First-principles data

Calculations on a free-standing (100) slab of monoclinic (P21/c) Hf0.5Zr0.5O2 with 6 cation layers (Hf and Zr in alternate planes, with 1 × (O added as a peroxide) on each face per 27 Å² cell) with HSE06 on r2SCAN+rVV10 geometries (remark: this method missed its lab check; the k-mesh can miss a band edge) yield an ionisation energy I from bulk Ev at the face with higher E_vac of 9.70 eV and an E_vac − E_VBM(bulk) on the side with the lower vacuum level of 8.71 eV.
With r2SCAN+rVV10, we obtain for a free-standing (110) slab of nonpolar orthorhombic (Pbcn) ZrO2 with 2 cation layers (indexed on a 5.0 × 5.6 × 5.2 Å cell, bare, held to its symmetry) (remark: not checked against measurements; the Pbcn crystal isn't quite a minimum; keeps its phase only while its symmetry is held; the k-mesh can miss a band edge) an average ionization potential of the two surfaces of 6.69 eV, an electron affinity averaged over both surfaces of 2.15 eV and a computed bandgap energy (counting any surface states) of 4.54 eV.
Calculations on a free-standing (111) film of 5 cation layers cut from rhombohedral (R3) HfO2 (indexed on a 5.1 × 5.1 × 5.1 Å cell, at -1.5% biaxial strain, bare, faces named by its polarization as cut) with one-shot HSE06 on r2SCAN+rVV10 orbitals and geometries (remark: not checked against measurements; the film left that phase as it relaxed, and what it became depends on the search; the k-mesh can miss a band edge) yield an ionization potential of the positively poled surface of 8.14 eV, an IP (P⁻ surface) of 8.14 eV, an electron affinity of the positive polar surface of 2.11 eV, a χ (P⁻ surface) of 2.11 eV and a computed bandgap energy (counting any surface states) of 6.03 eV.